First-principles data

[r2SCAN meta-GGA] La3Co2Sn7 (space group Cmmm), (001) surface, terminated by LaCo2Sn4 over La2Sn3: work function = 4.20 eV
[r2SCAN meta-GGA] Zr2Co6B (space group Fm-3m), (100) surface, terminated by Co over 2 Zr: work function = 4.15 eV
[r2SCAN meta-GGA] Nb2Be17 (space group R-3m), (10-11) surface, ending in half a plane of Be over Be and 4 Be: work function = 4.72 eV
[r2SCAN meta-GGA] cobalt arsenic sulfide (space group Pmn21), (010) surface, terminated by S over Co: work function = 5.17 eV